At the HSE06 ΔSCF on r2SCAN+rVV10 geometries level, a surface Zr atom (bonded to 6 O, and to F of the adsorbate; 1.2 Å below the adsorbate-free surface's top heavy atom) beside intact adsorbed CF4 on clean monoclinic ZrO$_{2}$($\bar{1}$11) slab (coverage 0.75 × 10¹⁴ cm⁻²) (remark: its lab check passed, but had no case like this; its calibration, in a metal, may not carry over; less sure for a transition metal in a compound) shows a Zr 3d5/2 BE (vs. E$_{vac}$ of the adsorbate-free surface, one-point calibration to experiment) of 186.98 eV.